Crystal  Space group  Method  Result
huntite-type YSc3B4O12  -  r2SCAN meta-GGA  largest longitudinal e 0.61 C/m²; largest longitudinal d 7.3 pC/N; largest shear d 21.1 pC/N; size of hydrostatic d 0.0 pC/N; largest longitudinal g 60.0 mV m/N; largest thickness coupling k2 1.1 %
orthorhombic InAgLa2S5  Cmc21, orthorhombic  r2SCAN meta-GGA  largest longitudinal e 0.71 C/m²; largest longitudinal d 11.7 pC/N; largest shear d 18.4 pC/N; size of hydrostatic d 2.0 pC/N; largest longitudinal g 48.8 mV m/N; largest thickness coupling k2 2.2 %
MgTaNbO6  P21212  r2SCAN meta-GGA  largest longitudinal e 0.00 C/m²; largest longitudinal d 0.0 pC/N; largest shear d 0.5 pC/N; size of hydrostatic d 0.0 pC/N; largest longitudinal g 0.1 mV m/N; largest thickness coupling k2 0.0 %
cubic BiAuSrBa  F-43m, cubic  r2SCAN+rVV10 and r2SCAN  largest longitudinal e 0.17 C/m²; largest longitudinal d 6.3 pC/N; largest shear d 10.9 pC/N; size of hydrostatic d 0.0 pC/N; largest longitudinal g 23.4 mV m/N; largest thickness coupling k2 0.2 %
orthorhombic Ga2Rb2P2S9  Pmn21, orthorhombic  r2SCAN+rVV10 and r2SCAN  largest longitudinal e 0.06 C/m²; size of hydrostatic d 0.5 pC/N; largest thickness coupling k2 0.3 %; largest clamped film e31f 0.15 C/m²; largest harvesting figure 0.39 GPa
RbMgBO3  P213  r2SCAN meta-GGA  largest longitudinal e 0.01 C/m²; largest longitudinal d 0.2 pC/N; largest shear d 0.4 pC/N; size of hydrostatic d 0.0 pC/N; largest longitudinal g 4.7 mV m/N; largest thickness coupling k2 0.0 %
tetragonal In2AgPSe2  I-4m2, tetragonal  r2SCAN+rVV10 and r2SCAN  largest longitudinal e 0.23 C/m²; largest longitudinal d 5.5 pC/N; largest shear d 11.2 pC/N; size of hydrostatic d 0.0 pC/N; largest longitudinal g 51.0 mV m/N; largest thickness coupling k2 0.6 %
tetragonal GaZn2CuTe4  I-42m, tetragonal  r2SCAN+rVV10 and r2SCAN  largest longitudinal e 0.08 C/m²; largest longitudinal d 1.1 pC/N; largest shear d 1.9 pC/N; size of hydrostatic d 0.0 pC/N; largest longitudinal g 10.8 mV m/N; largest thickness coupling k2 0.1 %